Calculated properties

* TiSnO4 (I-4m2), (100) surface, 7.8 Å film: HSE06 hybrid DFT calculated min. direct gap 4.511 eV